Calculated properties

crystal & symmetry & case & method & remark & result \\
\hline
extra oxygen atom in an interstitial position near the boundary between HfO₂ (amorphous) and WS₂ (monolayer) & - & 0.3 Å into the monolayer WS2 from interface 1, bonded to 3 Hf at charge +1, bonded to 3 Hf at charge -2 & HISS & one site in one model; includes a wider rearrangement of the stack; the defect moves or rebonds away from this site; not converged with the cell's size; its depth differs with its charge; the same calculation in HSE06 missed its lab check & effective correlation energy U_eff at charge state 0 3.55 eV; effective correlation energy U_eff at charge state -1 -2.37 eV \\
amorphous InGaZnO_x (In/Ga/Zn molar ratio 1/4/1) & - & Ga atom (bonded to 4 O at 1.81 to 1.94 Å), non-defective cell, melt-quench realization 4 & r2SCAN with semicore states & such values missed their lab check; a learned potential made the glass & ⁷¹Ga quadrupole coupling C_Q (eQV_zz/h) 21.5 MHz \\
fluorite CaF₂ & - & (V_F–Na_Ca) defect complex, charge 0, atom: Na with 7 F at 2.28 to 2.40 Å, part of the defect & PBEsol ΔSCF on r2SCAN geometries & such values missed their lab check, which had only other elements & Na 1s core-level binding energy shift relative to substitutional Na on the Ca site in charge state -1 0.47 eV \\
a-GeS₂ & - & one CO molecule, at rest in the lowest-energy site of one cell, centered 3.73 Å from the nearest atom of the pristine glass, shortest contact O–S 3.42 Å & r2SCAN+rVV10 & a learned potential made the glass & Bader charge q_mol of the molecule -0.02 e; molecular bond length 1.136 Å; maximum displacement magnitude among the glass matrix atoms 0.04 Å; host strain energy 0.00 eV \\
HI adsorbed on Mo(110) precovered with 4.5 N(CH3)2 per nm² & - & 1.12 nm² cell & r2SCAN+rVV10//rev-vdW-DF2 & the same calculation in rev-vdW-DF2 missed its lab check on clean surfaces; the layer rearranges into a higher form than its reference, and a lower one may exist & adsorption energy (negative values indicate binding) -0.49 eV \\
Ta₅N₆ & P6₃/mcm & Hᵢ, most favorable site, H coordination: 1 N, host N off-lattice & r²SCAN & the real crystal is probably full of vacancies, unlike this ideal one & q_Bader(H) 0.43 e; QTAIM atomic basin volume of H 2.2 Å³ \\
reaction AlH3(N(CH3)3)* → AlH2(N(CH3)3)* + H* on Al-terminated Al3Ti(110) precovered with 7.1 CH3 per nm² & - & 1.4 nm² surface supercell & harmonic transition-state theory on RPBE//rev-vdW-DF2 & the layer has a lower arrangement that the search missed; the layer rearranges into a higher form than its reference, and a lower one may exist; the search may have missed a lower arrangement of the layer; the layer is metastable; may be too fast, as any rise to the separated fragments isn't counted & log10 of the probability of reaction per impinging gas molecule at 300 °C, provided the layer does not block it -16.1 \\
OH-terminated α-cristobalite SiO₂(101) with 4.9 OH nm⁻² as single silanols & - & reaction O-SiH(OH)2* + H2O → O-Si(OH)3* + H2 (co-reactant's ligand exchange; following O-H* + SiH(NMe2)3 → O-SiH(NMe2)2* + HNMe2 and then O-SiH(NMe2)2* + H2O → O-SiH(NMe2)(OH)* + HNMe2 and then O-SiH(NMe2)(OH)* + H2O → O-SiH(OH)2* + HNMe2; the grafted Si is bonded to one O of the surface), 1.63 nm² surface cell & transition-state theory on HSE06-D3(BJ)//r2SCAN+rVV10 with a ωB97M-V cluster correction & r2SCAN+rVV10 missed its lab check on barriers; a higher saddle may lie on the way & log10 of the gas-surface reaction rate per available site (s⁻¹) at a reactant partial pressure of 1 Torr and 100 °C -14.3; log10 of the gas-surface reaction rate per available site (s⁻¹) at a reactant partial pressure of 1 Torr and 200 °C -10.9; log10 of the gas-surface reaction rate per available site (s⁻¹) at a reactant partial pressure of 1 Torr and 300 °C -8.6; log10 of the gas-surface reaction rate per available site (s⁻¹) at a reactant partial pressure of 1 Torr and 400 °C -7.0; log10(k/s⁻¹) from the adsorbed state at 100 °C -12.6; log10(k/s⁻¹) from the adsorbed state at 200 °C -7.3 \\